Q: What does r²SCAN+rVV10 give for the band of the Si-O stretch of OH bonded to Si (mixed with the bend of OH bonded to Si; motion of the slab's own bonds; 6 modes per cell) at the reacting site before the step La-O-H* + HfCl4 → La-O-HfCl3* + HCl (earlier: LaCp3 binds at O-H and loses Cp as CpH, then H2O replaces the grafted group's Cp with OH, releasing CpH (twice)) on Q³ α-cristobalite SiO$_{2}$(101) surface (4.9 SiOH nm⁻²) (1.6 nm² per periodic cell) (remark: such values missed their lab check in r2SCAN+rVV10; other bonds also changed, which the equation doesn't show)?
A: The harmonic freq. (intensity-weighted avg.) is 894 1/cm and the harmonic band position after H → D exchange is 882 1/cm.